vdW-DF2 gives Ni4CoMn (space group Pmm2, No. 25) a density of states within about 0.2 eV of the Fermi energy of 1.393 states/eV per atom, a spin polarisation of the electronic states near the Fermi level of -45.40 % and a largest on-site spin moment of 3.107 μ_B. optB88-vdW predicts that diniobium carbide (space group Pnnm, No. 58) has a density of states within about 0.2 eV of the Fermi energy of 0.467 states/eV per atom. r²SCAN gives CsCl-type LiPd (space group Pm-3m) a density of states within about 0.2 eV of the Fermi energy of 0.303 states/eV per atom and a ⟨v_F⟩ of 8.408 10⁵ m/s. vdW-DF3-opt2 gives WAl3 (space group Pm-3m) a density of states within about 0.2 eV of the Fermi energy of 0.777 states/eV per atom and a ⟨v_F⟩ of 4.086 10⁵ m/s. HSE predicts that TaNbSi2As2 (space group P4mm) has a density of states within about 0.2 eV of the Fermi energy of 0.200 states/eV per atom. GGA-PBEsol predicts that FeLa2MgS6 (space group R-3, No. 148) has a density of states within about 0.2 eV of the Fermi energy of 0.604 states/eV per atom, a spin polarisation of the electronic states near the Fermi level of -77.88 %, a Hill-averaged shear modulus G_H of 21.79 GPa, a modulus of elasticity (Hill average) of 59.61 GPa, an elastic stiffness c11 of 124.6 GPa and an elastic stiffness c12 of 73.08 GPa. r²SCAN gives In2B3P4As (space group R3m, No. 160) a density of states within about 0.2 eV of the Fermi energy of 0.081 states/eV per atom. GGA-PBEsol gives GaPd2Sc3 (space group P4/mmm, No. 123) (remark: doubtful: the average over energy may be far from the value at the Fermi level itself, and can even change the other way) a density of states within about 0.2 eV of the Fermi energy of 0.630 states/eV per atom. BEEF-vdW predicts that Al4MoTi3 (space group C2, No. 5) has a density of states within about 0.2 eV of the Fermi energy of 0.880 states/eV per atom. GGA-PBEsol predicts that Al2Cu3Ag2 (space group C2/m, No. 12) (uniaxial strain ε = -3% along [001]) (remark: doubtful: it relaxed to a cell whose proportions differ from the given one's by over 8%) has a density of states within about 0.2 eV of the Fermi energy of 0.252 states/eV per atom, a strain energy per atom of -0.096 meV/atom and a uniaxial stress σ (positive in tension) of 0.566 GPa. AM05 gives PtV4 (space group R-3m, No. 166) a density of states within about 0.2 eV of the Fermi energy of 1.002 states/eV per atom. r²SCAN predicts that LiMoOsAl (space group F-43m) (-1.2% biaxial strain in the (001) plane) has a density of states within about 0.2 eV of the Fermi energy of 0.099 states/eV per atom, a strain energy per atom of 3.392 meV/atom and a direction-averaged in-plane stress σ_ip (positive for tension) of -3.288 GPa. HSEsol predicts that CuNb2Ge (space group P4/mmm, No. 123) has a density of states within about 0.2 eV of the Fermi energy of 0.320 states/eV per atom, a ⟨v_F⟩ of 6.362 10⁵ m/s, a Hill-averaged shear modulus G_H of 66.12 GPa, a modulus of elasticity (Hill average) of 177.6 GPa, an elastic stiffness c11 of 218.3 GPa and an elastic stiffness c12 of 187.0 GPa. MS-PBEl gives GaAl3N3As (space group Pm) (+1.6% uniaxial strain along [100], other dimensions held) a density of states within about 0.2 eV of the Fermi energy of 0.068 states/eV per atom, a strain energy per atom of 2.974 meV/atom and a uniaxial stress σ (positive in tension) of 4.391 GPa. AM05 gives Cu3O (space group P-31m, No. 162) (under 6 GPa pressure) a density of states within about 0.2 eV of the Fermi energy of 0.229 states/eV per atom. LDA predicts that PtTe (space group P63/mmc, No. 194) has a density of states within about 0.2 eV of the Fermi energy of 0.550 states/eV per atom and a ⟨v_F⟩ of 6.573 10⁵ m/s.